Calculated properties

crystal	space group	system	theory	remark	result
monoclinic hafnium(IV) oxide	No. 14	titanium–nitrogen defect pair (Ti_Hf–N_i), net spin 0 μB at charge -1 and 1 μB at charge -2, in a metastable form at charge -1	hybrid DFT (HSE06)	one charge is never the lowest (negative U); such values missed their lab check	E(q = -1, Req of q = -2) − E(q = -1, Req of q = -1) 0.93 eV; S (q = -1, from the q = -2 geometry) 17; effective phonon energy at charge -1, -1/-2 configuration coordinate 48 meV; E(q = -2, Req of q = -1) − E(q = -2, Req of q = -2) 0.96 eV; S (q = -2, from the q = -1 geometry) 18; effective phonon energy at charge -2, -1/-2 configuration coordinate 46 meV
c-diindium trioxide	-	iridium on the indium site, on the In site with 6 O neighbours at a mean 2.18 Å, net spin 1 μB at charge +1 and 0 μB at charge 0	DFT (r2SCAN)	such values missed their lab check	E(q = +1, Req of q = 0) − E(q = +1, Req of q = +1) 0.60 eV; S (q = +1, from the q = 0 geometry) 12; effective phonon energy at charge +1, +1/0 configuration coordinate 45 meV; E(q = 0, Req of q = +1) − E(q = 0, Req of q = 0) 0.59 eV; S (q = 0, from the q = +1 geometry) 12; effective phonon energy at charge 0, +1/0 configuration coordinate 44 meV
alpha-quartz SiO2	P3221	Zr on Si's site next to Zr on Si's site, net spin 0 μB at charge 0 and 1 μB at charge -1, in a metastable form at charge -1	HISS	the same atoms are lower as another defect; the pair isn't bound at some charges; such values missed their lab check	E(q = 0, Req of q = -1) − E(q = 0, Req of q = 0) 1.50 eV; E(q = -1, Req of q = 0) − E(q = -1, Req of q = -1) 1.33 eV
β-Si3N4	P63/m	interstitial Ta, net spin 0 μB at charge -1 and 1 μB at charge -2, in a metastable form at charge -1	DFT (r2SCAN)	one charge is never the lowest (negative U); a lower electronic state was found; the same atoms are lower as another defect; such values missed their lab check	E(q = -1, Req of q = -2) − E(q = -1, Req of q = -1) 0.55 eV; S (q = -1, from the q = -2 geometry) 9.4; effective phonon energy at charge -1, -1/-2 configuration coordinate 44 meV; E(q = -2, Req of q = -1) − E(q = -2, Req of q = -2) 0.55 eV; S (q = -2, from the q = -1 geometry) 9.0; effective phonon energy at charge -2, -1/-2 configuration coordinate 47 meV